{"formula": "Hf2Nb3CN4", "sg": "Immm, no. 71", "xc": "GGA-PBEsol", "volume per atom [Å3/atom]": 11}
{"formula": "Pb2SiSe4", "sg": "P21/c", "case": "+1.5% biaxial strain in the (001) plane, other dimensions held", "xc": "GGA-PBEsol", "calculated min. direct gap [eV]": 1.611}
{"formula": "glaserite K3NaS2O8", "case": "(10-10)-plane biaxial strain: +1.2%", "xc": "optB88-vdW", "E_strain [meV atom⁻¹]": 1.166, "average in-plane stress (tensile positive) [GPa]": 1.031}
{"formula": "Ge3Si", "sg": "P-6m2", "case": "-1.5% uniaxial strain along [0001]", "xc": "DFT-LDA", "remark": "without LO-TO splitting", "highest optical phonon frequency at Γ [cm-1]": 406}
{"formula": "GeSb2Se2Te2", "case": "2D sheet, uniaxially strained by +2.25% along a shortest lattice vector", "xc": "GGA-PBEsol", "remark": "doubtful: the k-points may have missed a band edge, or a crossing of bands", "electron affinity χ [eV]": 5.1}
{"formula": "OsSi", "sg": "Pm-3m", "xc": "LAK", "directionally averaged bare plasma frequency [eV]": 6.115, "mean ρ_0 × λ over crystal directions [10⁻¹⁶ Ω m²]": 16.31}
{"formula": "Sr2CaMoO6", "sg": "Fm-3m, no. 225", "xc": "SCAN", "remark": "doubtful: it includes the strain energy of another functional's geometry", "formation energy [eV atom⁻¹]": -2.9}
{"formula": "GaAlAs2", "sg": "P-4m2", "case": "on the lattice of GaAlP2", "xc": "HSE", "calculated VBM–CBM gap [eV]": 1.9}
{"formula": "Ti3Ta3Ru4Cu2", "sg": "P-3m1, no. 164", "case": "ε_biax = +2.4% in the (0001) plane, all other strains zero", "xc": "GGA-PBE", "E_strain [meV atom⁻¹]": 24.06, "average in-plane stress (tensile positive) [GPa]": 9.905}
{"formula": "Ge2Si3", "sg": "C2/m, no. 12", "case": "(001)-plane biaxial strain: -2%", "xc": "PET-MAD-S 1.6 (machine-learned potential)", "E_strain [meV atom⁻¹]": 8.261, "average in-plane stress (tensile positive) [GPa]": -3.246}
{"formula": "Sn4S5Se3", "sg": "Cm", "case": "Cm order with 46% unlike pairs", "xc": "PET-OMAD-S (machine-learned potential)", "remark": "doubtful: it includes the strain energy of another functional's geometry", "formation energy [eV atom⁻¹]": -0.4}
{"formula": "wurtzite MgTe", "xc": "GGA-PBE", "remark": "without LO-TO splitting", "highest optical phonon frequency at Γ [cm-1]": 255}
{"formula": "ScNbTe4", "sg": "P-6m2, no. 187", "xc": "vdW-DF", "volume per atom [Å3/atom]": 33}
{"formula": "WMoO6", "sg": "P4/mmm, no. 123", "case": "pressure: 12 GPa", "xc": "DFT-LDA", "volume per atom [Å3/atom]": 13}
{"formula": "Co2AgPd", "sg": "P-6m2, no. 187", "xc": "GGA-PBE", "average DOS within approximately ±0.4 eV of the Fermi level [states/eV per atom]": 1.119, "spin polarization near E_F [%]": -73.19, "largest atomic spin magnetic moment [μ_B]": 1.936}
{"formula": "CuFe4AlSe8", "sg": "F-43m, no. 216", "case": "lattice parameters set to CuCo4AlSe8 values", "xc": "DFT-LDA", "average DOS within approximately ±0.4 eV of the Fermi level [states/eV per atom]": 0.800, "spin polarization near E_F [%]": -51.83, "largest atomic spin magnetic moment [μ_B]": 1.014}